Simulation summary

Compound  Symmetry  System  Theory  Remark  Result
PtAg$_{3}$  Pm-3m  Fe$_{Ag}$ defect, 16.7% Fe substitution  AM05  -  N(E) within ~0.4 eV of E$_{F}$ 0.647 states/eV per atom; near-E$_{F}$ spin polarization -60.27 %; total magnetization of the cell 3.789 μ_B; largest atomic spin magnetic moment 3.198 μ_B
HfPd$_{2}$Te$_{6}$  P-3m1  Sn$_{Pd}$ defect, 1/8 substitution  TM  doubtful: it includes the strain energy of another functional's geometry  substitutional energy 0.39 eV
Hf$_{3}$SnS$_{8}$  P2/m  2D slab, 1 monolayer  HSE06+D3(BJ)  -  computed smallest direct gap 2.379 eV; directionally averaged hole effective mass (harmonic mean) 0.376 mₑ
SnSiGe2C4  I212121  -  N12-SX  doubtful: it includes the strain energy of another functional's geometry  mixing energy relative to SiGeC$_{2}$ and SnGeC$_{2}$ in the P-4m2 structure 5.317 meV atom⁻¹
FeCoPt$_{4}$Ni$_{4}$  P4mm  -  PET-OMat-S (machine-learned potential)  without LO-TO splitting  highest phonon wavenumber at q = 0 (without LO–TO splitting) 260 cm-1
(100) Ca$_{2}$Zr$_{3}$O$_{8}$ surface  C2/m  10.5 Å thick layer  r²SCAN  -  surface energy per unit area 0.81 J/m²
Ti$_{4}$CuNiAl$_{6}$  P-3m1  -  HSE  -  computed VBM–CBM gap 0.00 eV
GST124  R3m  Co$_{Ge}$ defect, 1/4 substitution  HSE  doubtful: the moment doesn't fit the electron count, so bands are partly filled on this k-mesh  computed width of the largest electronic gap close to E$_{F}$ 0.286 eV; computed energy gap between occupied and unoccupied states 0.000 eV; total magnetization of the cell 2.5 μ_B; largest atomic spin magnetic moment 1.804 μ_B
YTaN$_{2}$  R-3m  -  PET-OMat-S (machine-learned potential)  -  atomic volume 12.3 Å³ per atom
(10-10) ZrTiGe surface  P-62m  18.3 Å thick layer  mBEEF  -  N(E) within ~0.2 eV of E$_{F}$ 0.802 states/eV per atom
Sr2LaNbN4  Pmn21  neutral Nb vacancy, 32-atom cell, from the pure elements  mBEEF  doubtful: it includes the strain energy of another functional's geometry  formation energy 12.73 eV
CrCoB  Fmmm  (110) surface, 5.3 Å film  r²SCAN  doubtful: differences from other cells or methods may come from unequal k-meshes, smearings or other settings  largest atomic spin magnetic moment 2.896 μ_B